{"compound": "isolated Ag adatom at a close-packed step edge of Ta(110)", "method": "RPBE", "remark": "the same calculation in r2SCAN+rVV10 missed its lab check on barriers", "hopping activation energy on the upper side of the step, on the terrace [eV]": 0.246, "energy barrier for hops parallel to the step, at its lower edge [eV]": 0.235, "interlayer hopping barrier Ea, upper step edge → lower terrace [eV]": 0.364, "Ehrlich-Schwoebel (ES) barrier, hopping mechanism, as descent saddle minus terrace saddle [eV]": 0.284}
{"compound": "isolated Cr adatom at a close-packed step edge of Ir(100)", "method": "r2SCAN+rVV10", "remark": "this method missed its lab check on barriers", "hopping activation energy on the upper side of the step, on the terrace [eV]": 0.786, "energy barrier for hops parallel to the step, at its lower edge [eV]": 0.609, "activation energy for step descent via the exchange mechanism, starting at the upper edge [eV]": 1.543, "Schwoebel barrier for exchange at the step edge (descent saddle less terrace saddle) [eV]": 0.823}
{"compound": "isolated Mn adatom at a close-packed step edge of Ni(100)", "method": "r2SCAN+rVV10", "remark": "this method missed its lab check on barriers", "hopping activation energy on the upper side of the step, on the terrace [eV]": 0.495, "energy barrier for hops parallel to the step, at its lower edge [eV]": 0.365, "interlayer hopping barrier Ea, upper step edge → lower terrace [eV]": 1.004, "Ehrlich-Schwoebel (ES) barrier, hopping mechanism, as descent saddle minus terrace saddle [eV]": 0.726, "activation energy for step descent via the exchange mechanism, starting at the upper edge [eV]": 0.938, "Schwoebel barrier for exchange at the step edge (descent saddle less terrace saddle) [eV]": 0.660}
{"compound": "single adatom of Cu at a step of type A (square microfacet) on Ti(0001)", "method": "r2SCAN+rVV10", "remark": "this method missed its lab check on barriers; the program warned about an electronic state", "hopping activation energy on the upper side of the step, on the terrace [eV]": 0.013, "Ehrlich-Schwoebel (ES) barrier, hopping mechanism, as descent saddle minus terrace saddle [eV]": 0.739, "Schwoebel barrier for exchange at the step edge (descent saddle less terrace saddle) [eV]": 0.226}
{"compound": "a single Sn adatom at a close-packed step of Au(100)", "method": "DFT (PBEsol)", "remark": "the same calculation in r2SCAN+rVV10 missed its lab check on barriers", "hopping activation energy on the upper side of the step, on the terrace [eV]": 0.763, "energy barrier for hops parallel to the step, at its lower edge [eV]": 0.409, "interlayer hopping barrier Ea, upper step edge → lower terrace [eV]": 0.947, "Ehrlich-Schwoebel (ES) barrier, hopping mechanism, as descent saddle minus terrace saddle [eV]": 0.180, "activation energy for step descent via the exchange mechanism, starting at the upper edge [eV]": 0.661, "Schwoebel barrier for exchange at the step edge (descent saddle less terrace saddle) [eV]": -0.106}
{"compound": "In/Al(111) (single adatom, B step, triangular microfacet)", "method": "DFT (PBEsol)", "remark": "the same calculation in r2SCAN+rVV10 missed its lab check on barriers", "hopping activation energy on the upper side of the step, on the terrace [eV]": 0.040, "energy barrier for hops parallel to the step, at its lower edge [eV]": 0.285, "interlayer hopping barrier Ea, upper step edge → lower terrace [eV]": 0.158, "Ehrlich-Schwoebel (ES) barrier, hopping mechanism, as descent saddle minus terrace saddle [eV]": 0.144, "activation energy for step descent via the exchange mechanism, starting at the upper edge [eV]": 0.137, "Schwoebel barrier for exchange at the step edge (descent saddle less terrace saddle) [eV]": 0.122}
{"compound": "single adatom of Cu at a step of type A (square microfacet) on Ag(111)", "method": "DFT (PBEsol)", "remark": "the same calculation in r2SCAN+rVV10 missed its lab check on barriers", "hopping activation energy on the upper side of the step, on the terrace [eV]": 0.090, "energy barrier for hops parallel to the step, at its lower edge [eV]": 0.432, "interlayer hopping barrier Ea, upper step edge → lower terrace [eV]": 0.535, "Ehrlich-Schwoebel (ES) barrier, hopping mechanism, as descent saddle minus terrace saddle [eV]": 0.440, "activation energy for step descent via the exchange mechanism, starting at the upper edge [eV]": 0.307, "Schwoebel barrier for exchange at the step edge (descent saddle less terrace saddle) [eV]": 0.211}
{"compound": "Al/Mg(0001) (single adatom, B step, triangular microfacet)", "method": "RPBE", "remark": "the same calculation in r2SCAN+rVV10 missed its lab check on barriers; the adatom is metastable, as it's lower once it enters or rearranges the surface", "hopping activation energy on the upper side of the step, on the terrace [eV]": 0.011, "energy barrier for hops parallel to the step, at its lower edge [eV]": 0.239, "interlayer hopping barrier Ea, upper step edge → lower terrace [eV]": 0.306, "Ehrlich-Schwoebel (ES) barrier, hopping mechanism, as descent saddle minus terrace saddle [eV]": 0.295, "activation energy for step descent via the exchange mechanism, starting at the upper edge [eV]": 0.004, "Schwoebel barrier for exchange at the step edge (descent saddle less terrace saddle) [eV]": -0.006}
{"compound": "Pd/Hf(0001) (single adatom, B step, triangular microfacet)", "method": "r2SCAN+rVV10", "remark": "this method missed its lab check on barriers; the slab's magnetism may be an artefact", "hopping activation energy on the upper side of the step, on the terrace [eV]": 0.221, "energy barrier for hops parallel to the step, at its lower edge [eV]": 0.159, "interlayer hopping barrier Ea, upper step edge → lower terrace [eV]": 1.413, "Ehrlich-Schwoebel (ES) barrier, hopping mechanism, as descent saddle minus terrace saddle [eV]": 1.110, "activation energy for step descent via the exchange mechanism, starting at the upper edge [eV]": 0.765, "Schwoebel barrier for exchange at the step edge (descent saddle less terrace saddle) [eV]": 0.462}
{"compound": "Cr/Pd(111) (single adatom, B step, triangular microfacet)", "method": "r2SCAN+rVV10", "remark": "this method missed its lab check on barriers; the adatom is metastable, as it's lower once it enters or rearranges the surface; the slab's magnetism may be an artefact", "hopping activation energy on the upper side of the step, on the terrace [eV]": 0.059, "energy barrier for hops parallel to the step, at its lower edge [eV]": 0.432, "interlayer hopping barrier Ea, upper step edge → lower terrace [eV]": 0.646, "Ehrlich-Schwoebel (ES) barrier, hopping mechanism, as descent saddle minus terrace saddle [eV]": 0.642, "activation energy for step descent via the exchange mechanism, starting at the upper edge [eV]": 0.215, "Schwoebel barrier for exchange at the step edge (descent saddle less terrace saddle) [eV]": 0.211}
{"compound": "isolated Au adatom at a close-packed step edge of W(110)", "method": "RPBE", "remark": "the same calculation in r2SCAN+rVV10 missed its lab check on barriers; the search for paths was incomplete; a saddle lies slightly off the traced path", "hopping activation energy on the upper side of the step, on the terrace [eV]": 0.188, "energy barrier for hops parallel to the step, at its lower edge [eV]": 0.200, "interlayer hopping barrier Ea, upper step edge → lower terrace [eV]": 0.179, "Ehrlich-Schwoebel (ES) barrier, hopping mechanism, as descent saddle minus terrace saddle [eV]": -0.054}
{"compound": "isolated Mg adatom at a close-packed step edge of Rh(100)", "method": "DFT (PBEsol)", "remark": "the same calculation in r2SCAN+rVV10 missed its lab check on barriers", "hopping activation energy on the upper side of the step, on the terrace [eV]": 0.530, "energy barrier for hops parallel to the step, at its lower edge [eV]": 0.347, "interlayer hopping barrier Ea, upper step edge → lower terrace [eV]": 0.919, "Ehrlich-Schwoebel (ES) barrier, hopping mechanism, as descent saddle minus terrace saddle [eV]": 0.476}